Task: estimate the r2SCAN+rVV10 result for rock salt Al0.75Sc0.25N with Zr on 12.5% of the cation sites and compensating vacancies on 4.17% of the cation sites (stress-free, one quasi-random Al28Sc12Zr6N48 cell).
Answer: average QTAIM atomic charge of Al 2.52 e, average QTAIM atomic charge of Sc 1.89 e, average QTAIM atomic charge of Zr 2.34 e and average QTAIM atomic charge of N -2.24 e

Task: estimate the r2SCAN+rVV10 result for Al/V co-doped tetragonal HfO$_{2}$ (P42/nmc) with 3.12% Al and 3.12% V on the cation sites (stress-free, one quasi-random Hf30AlVO64 cell) (remark: the tetragonal cell is distorted, and is tetragonal only on average).
Answer: average QTAIM atomic charge of Al 2.59 e, average QTAIM atomic charge of Hf 2.74 e, average QTAIM atomic charge of V 2.33 e and average QTAIM atomic charge of O -1.36 e

Q: What does r2SCAN+rVV10 give for wurtzite AlN with Sr on 12.5% of the cation sites and Sn on 12.5% of the cation sites (stress-free, one quasi-random Al36Sr6Sn6N48 cell)?
A: The average QTAIM atomic charge of Al is 2.49 e, the average QTAIM atomic charge of Sn is 1.99 e, the average QTAIM atomic charge of Sr is 1.41 e and the average QTAIM atomic charge of N is -2.29 e.

Task: estimate the r2SCAN+rVV10 result for h-BN-like Al$_{0.67}$Sc$_{0.33}$N with 8.33% Y substitution on the cation sublattice, layers constrained to be planar (clamped to the wurtzite phase's (0001) plane at +3% biaxial strain, one quasi-random Al28Sc16Y4N48 cell).
Answer: average QTAIM atomic charge of Al 2.50 e, average QTAIM atomic charge of Sc 1.87 e, average QTAIM atomic charge of Y 1.94 e and average QTAIM atomic charge of N -2.25 e

Task: estimate the r2SCAN+rVV10 result for rocksalt-structured Al$_{0.75}$Sc$_{0.25}$N with 2.08% of its cation sites taken by Zn and 2.08% by Si (stress-free, one quasi-random Al34Sc12SiZnN48 cell).
Answer: average QTAIM atomic charge of Al 2.53 e, average QTAIM atomic charge of Sc 1.89 e, average QTAIM atomic charge of Zn 1.17 e, average QTAIM atomic charge of Si 3.10 e and average QTAIM atomic charge of N -2.35 e

Q: What does r2SCAN+rVV10 give for h-BN-like AlN with 16.7% In substitution on the cation sublattice, layers constrained to be planar (clamped to the wurtzite phase's (0001) plane at +1% biaxial strain, one quasi-random Al40In8N48 cell)?
A: The average QTAIM atomic charge of Al is 2.52 e, the average QTAIM atomic charge of In is 1.64 e and the average QTAIM atomic charge of N is -2.37 e.

Task: estimate the r2SCAN+rVV10 result for zinc blende AlN with Yb on 25% of the cation sites (stress-free, one quasi-random Al36Yb12N48 cell).
Answer: average QTAIM atomic charge of Al 2.48 e, average QTAIM atomic charge of Yb 1.89 e and average QTAIM atomic charge of N -2.33 e

Q: What does r2SCAN+rVV10 give for rock salt Al0.67Sc0.33N with Gd on 2.08% of the cation sites (stress-free, one quasi-random Al31Sc16GdN48 cell)?
A: The average QTAIM atomic charge of Al is 2.52 e, the average QTAIM atomic charge of Sc is 1.89 e, the average QTAIM atomic charge of Gd is 1.85 e and the average QTAIM atomic charge of N is -2.30 e.

Q: What does r2SCAN+rVV10 give for scandium-doped wurtzite AlN (8.33% of cation sites) ((0001) film at +3% biaxial strain, one quasi-random Al44Sc4N48 cell)?
A: The average QTAIM atomic charge of Al is 2.49 e, the average QTAIM atomic charge of Sc is 1.91 e and the average QTAIM atomic charge of N is -2.45 e.

Task: estimate the r2SCAN+rVV10 result for AlN (wurtzite), Ga content 12.5% and Lu content 12.5% of cation sites (stress-free, one quasi-random Al36Ga6Lu6N48 cell).
Answer: average QTAIM atomic charge of Al 2.49 e, average QTAIM atomic charge of Lu 1.92 e, average QTAIM atomic charge of Ga 1.64 e and average QTAIM atomic charge of N -2.32 e

Task: estimate the r2SCAN+rVV10 result for the monoclinic P21/c polymorph of HfO$_{2}$ doped with aluminum (12.5% of metal sites, each cation plane normal to the polar phase's b axis filled before the adjacent one is started) and compensated by oxygen vacancies (3.12% of oxygen sites) (stress-free, Hf28Al4O62 cell).
Answer: average QTAIM atomic charge of Al 2.59 e, average QTAIM atomic charge of Hf 2.72 e and average QTAIM atomic charge of O -1.39 e

Task: estimate the r2SCAN+rVV10 result for h-BN-like AlN with 33.3% Gd substitution on the cation sublattice, layers constrained to be planar (clamped to the wurtzite phase's (0001) plane at +1% biaxial strain, one quasi-random Al32Gd16N48 cell).
Answer: average QTAIM atomic charge of Al 2.48 e, average QTAIM atomic charge of Gd 1.85 e and average QTAIM atomic charge of N -2.27 e

Task: estimate the r2SCAN+rVV10 result for AlN (wurtzite), Zn content 8.33% and Zr content 8.33% of cation sites ((0001) film at -3% biaxial strain, one quasi-random Al40Zn4Zr4N48 cell).
Answer: average QTAIM atomic charge of Al 2.50 e, average QTAIM atomic charge of Zn 1.09 e, average QTAIM atomic charge of Zr 2.27 e and average QTAIM atomic charge of N -2.36 e

Q: What does r2SCAN+rVV10 give for Al-doped tetragonal (P42/nmc) Hf$_{0.5}$Zr$_{0.5}$O$_{2}$ with Al on 6.25% of cation sites and compensating vacancies on 1.56% of O sites (clamped to the polar phase's (111) plane at -1% biaxial strain, in its own lowest orientation, one quasi-random Hf15Zr15Al2O63 cell) (remark: the tetragonal cell is distorted, and is tetragonal only on average)?
A: The average QTAIM atomic charge of Al is 2.59 e, the average QTAIM atomic charge of Hf is 2.73 e, the average QTAIM atomic charge of Zr is 2.69 e and the average QTAIM atomic charge of O is -1.37 e.

Q: What does r2SCAN+rVV10 give for AlN (wurtzite), Zn content 25% and Ta content 12.5% of cation sites (stress-free, one quasi-random Al30Zn12Ta6N48 cell)?
A: The average QTAIM atomic charge of Al is 2.50 e, the average QTAIM atomic charge of Ta is 2.51 e, the average QTAIM atomic charge of Zn is 1.11 e and the average QTAIM atomic charge of N is -2.15 e.

Task: estimate the r2SCAN+rVV10 result for wurtzite Al0.67Sc0.33N with P on 2.08% of the anion sites (stress-free, one quasi-random Al32Sc16PN47 cell).
Answer: average QTAIM atomic charge of Al 2.49 e, average QTAIM atomic charge of Sc 1.88 e, average QTAIM atomic charge of N -2.29 e and average QTAIM atomic charge of P -2.21 e

Q: What does r2SCAN+rVV10 give for layered hexagonal (held flat) AlN with Zn on 12.5% of the cation sites and Si on 12.5% of the cation sites (stress-free, one quasi-random Al36Zn6Si6N48 cell)?
A: The average QTAIM atomic charge of Al is 2.53 e, the average QTAIM atomic charge of Si is 3.16 e, the average QTAIM atomic charge of Zn is 1.16 e and the average QTAIM atomic charge of N is -2.43 e.

Task: estimate the r2SCAN+rVV10 result for scandium-doped wurtzite AlN (25% of cation sites) ((0001) film at +1% biaxial strain, one quasi-random Al36Sc12N48 cell).
Answer: average QTAIM atomic charge of Al 2.49 e, average QTAIM atomic charge of Sc 1.89 e and average QTAIM atomic charge of N -2.34 e

Task: estimate the r2SCAN+rVV10 result for rs-Al$_{0.67}$Sc$_{0.33}$N doped with 6.25 cat.% Ca and compensated by V_N on 2.08% of the N sites (stress-free, one quasi-random Al29Sc16Ca3N47 cell).
Answer: average QTAIM atomic charge of Al 2.51 e, average QTAIM atomic charge of Sc 1.88 e, average QTAIM atomic charge of Ca 1.37 e and average QTAIM atomic charge of N -2.28 e

Task: estimate the r2SCAN+rVV10 result for h-BN-like Al$_{0.75}$Sc$_{0.25}$N with 2.08% Gd substitution on the cation sublattice, layers constrained to be planar (stress-free, one quasi-random Al35Sc12GdN48 cell).
Answer: average QTAIM atomic charge of Al 2.51 e, average QTAIM atomic charge of Sc 1.88 e, average QTAIM atomic charge of Gd 1.84 e and average QTAIM atomic charge of N -2.34 e

Q: What does r2SCAN+rVV10 give for Yb-doped rocksalt AlN with 8.33% of the cation sites substituted (stress-free, one quasi-random Al44Yb4N48 cell)?
A: The average QTAIM atomic charge of Al is 2.54 e, the average QTAIM atomic charge of Yb is 1.92 e and the average QTAIM atomic charge of N is -2.48 e.

Task: estimate the r2SCAN+rVV10 result for Al$_{0.75}$Sc$_{0.25}$N:Zn,O (layered hexagonal, planarity enforced, Zn = 2.08% of cations, O = 2.08% of anions) (stress-free, one quasi-random Al35Sc12ZnN47O cell).
Answer: average QTAIM atomic charge of Al 2.52 e, average QTAIM atomic charge of Sc 1.88 e, average QTAIM atomic charge of Zn 1.16 e, average QTAIM atomic charge of N -2.35 e and average QTAIM atomic charge of O -1.59 e

Q: What does r2SCAN+rVV10 give for layered hexagonal (held flat) AlN with Sc on 16.7% of the cation sites, with the dopants filling whole columns along c (stress-free, Al40Sc8N48 cell)?
A: The average QTAIM atomic charge of Al is 2.52 e, the average QTAIM atomic charge of Sc is 1.89 e and the average QTAIM atomic charge of N is -2.41 e.

Q: What does r2SCAN+rVV10 give for AlN (wurtzite), Ca content 8.33% and Ge content 8.33% of cation sites (stress-free, one quasi-random Al40Ca4Ge4N48 cell)?
A: The average QTAIM atomic charge of Al is 2.50 e, the average QTAIM atomic charge of Ca is 1.42 e, the average QTAIM atomic charge of Ge is 2.05 e and the average QTAIM atomic charge of N is -2.37 e.

Task: estimate the r2SCAN+rVV10 result for layered hexagonal (held flat) AlN with Y on 8.33% of the cation sites, with the dopants confined to every second basal plane (stress-free, Al44Y4N48 cell).
Answer: average QTAIM atomic charge of Al 2.52 e, average QTAIM atomic charge of Y 1.96 e and average QTAIM atomic charge of N -2.47 e

Q: What does r2SCAN+rVV10 give for Gd-doped rocksalt AlN with 8.33% of the cation sites substituted (stress-free, one quasi-random Al44Gd4N48 cell)?
A: The average QTAIM atomic charge of Al is 2.53 e, the average QTAIM atomic charge of Gd is 1.88 e and the average QTAIM atomic charge of N is -2.48 e.

Q: What does r2SCAN+rVV10 give for wurtzite AlN with Zn on 4.17% of the cation sites and Sn on 4.17% of the cation sites (stress-free, one quasi-random Al44Zn2Sn2N48 cell)?
A: The average QTAIM atomic charge of Al is 2.50 e, the average QTAIM atomic charge of Zn is 1.09 e, the average QTAIM atomic charge of Sn is 2.05 e and the average QTAIM atomic charge of N is -2.42 e.

Q: What does r2SCAN+rVV10 give for wurtzite-structure AlN with 18.8% cation-site occupancy by hafnium and 6.25% charge-compensating metal-site vacancies (stress-free, one quasi-random Al36Hf9N48 cell)?
A: The average QTAIM atomic charge of Al is 2.50 e, the average QTAIM atomic charge of Hf is 2.35 e and the average QTAIM atomic charge of N is -2.31 e.

Task: estimate the r2SCAN+rVV10 result for yttrium-doped wurtzite Al$_{0.75}$Sc$_{0.25}$N (16.7% of cation sites) ((0001) film at +1% biaxial strain, one quasi-random Al28Sc12Y8N48 cell).
Answer: average QTAIM atomic charge of Al 2.48 e, average QTAIM atomic charge of Y 1.97 e, average QTAIM atomic charge of Sc 1.89 e and average QTAIM atomic charge of N -2.25 e

Q: What does r2SCAN+rVV10 give for AlN:La (layered hexagonal, planarity enforced, 16.7% of cation sites, adjacent (0001) planes filled sequentially) (stress-free, Al40La8N48 cell)?
A: The average QTAIM atomic charge of Al is 2.48 e, the average QTAIM atomic charge of La is 1.76 e and the average QTAIM atomic charge of N is -2.36 e.

Task: estimate the r2SCAN+rVV10 result for AlN (wurtzite), In content 4.17% and Gd content 4.17% of cation sites (stress-free, one quasi-random Al44In2Gd2N48 cell).
Answer: average QTAIM atomic charge of Al 2.50 e, average QTAIM atomic charge of In 1.54 e, average QTAIM atomic charge of Gd 1.87 e and average QTAIM atomic charge of N -2.43 e

Q: What does r2SCAN+rVV10 give for cubic zinc-blende Al$_{0.75}$Sc$_{0.25}$N with Zr substituted on 18.8% of the cation sites and 6.25% of the cation sites left vacant for charge compensation (stress-free, one quasi-random Al24Sc12Zr9N48 cell)?
A: The average QTAIM atomic charge of Al is 2.48 e, the average QTAIM atomic charge of Sc is 1.88 e, the average QTAIM atomic charge of Zr is 2.25 e and the average QTAIM atomic charge of N is -2.13 e.